Calculated properties

| crystal | case | functional | remark | equilibrium trap charge state with the Fermi level at Ev of GaAs [e] | q (EF at GaAs CBM) [e] |
|---|---|---|---|---|---|
| As vacancy near the Al₂O₃/Ga-terminated GaAs(001) interface | GaAs side, 1.7 Å from interface 1, i.e. the upper (001) face of GaAs with cation termination meeting Al₂O₃ | DFT-HSE06 | one site in one model; shallow levels aren't counted; the defect moves or rebonds away from this site; includes a wider rearrangement of the stack; a lower state of another sort isn't counted | 1 | -3 |
| H_i near the interface of In₀.₅Ga₀.₅P grown pseudomorphically on GaAs(001) | site 7.1 Å into the GaAs layer from interface 1, +1 charge state bonded to 1 As + 1 Ga, -1 charge state bonded to 1 Ga | TASK | one site in one model; shallow levels aren't counted | 1 | -1 |